| Crystal | Space group | System | Functional | Remark | Result | experiment |
|---|---|---|---|---|---|---|
| Mo₃SSe₃Te₂ | - | sheet, +0.5% biaxial strain in its plane | HSE06@PBE | doubtful | ionization energy 5.35 eV | - |
| Sc3In3AlN7 | Cm | - | DFT (r2SCAN) | - | hole mass (harmonic mean over directions) 0.750 m_e | - |
| BaCdMoWO₈ | I4̄ | - | DFT-PBE | doubtful | hole mass (harmonic mean over directions) 2.166 m_e | - |
| PbSi₃C₄ | Amm2 | - | PET-MAD-S 1.6 (machine-learned potential) | - | bulk modulus 169 GPa | - |
| ordered WSe₁.₇₅Te₀.₂₅ | Pm | - | r²SCAN+D3(BJ) | - | volume 21.2 Å³/atom | - |
| niobium tungsten sulfide NbW₃S₈ | Imm2 | - | WC | - | density of states within about 0.4 eV of the Fermi level 0.229 states/eV per atom | - |
| calcite-type FeBO3 | R-3c | - | DFT-PBEsol | not the ground state; without LO-TO splitting | highest zone-center phonon frequency 1183 cm-1 | - |
| SnGeS2Se2 | - | sheet | DFT-PBEsol | doubtful | electron affinity 5.39 eV | - |
| strontium hafnium tin oxide Sr₂HfSnO₆ | I4/m | -1% uniaxial strain along [110] | DFT-PBE | - | calculated band gap 4.63 eV | - |
| LaScHf2O7 | C2 | +0.8% uniaxial strain along [010] | CHGNet 0.3.0 (machine-learned potential) | - | energy relative to the unstrained cell 0.153 meV/atom; uniaxial stress, positive in tension 0.400 GPa | - |
| ilmenite-type LiNbO₃ | - | - | PBE0@PBE | - | calculated band gap 6.58 eV | LiNbO3 (R3c): optical gap 3.8 eV (optical absorption) |
| WMoP₂I₂ | Pmc2₁ | at 4 GPa | DFT (LDA) | - | density of states within about 0.4 eV of the Fermi level 0.578 states/eV per atom | - |